Calculated properties

According to DFT-HSE06, diffusion of carbon-site oxygen via carbon vacancies in 4H-SiC in P6₃mc, no. 186 (neutral charge state) has a migration energy barrier Em parallel to the (0 0 1) plane of 3.27 eV and an energy at the top of the highest solute-atom jump of 2.79 eV.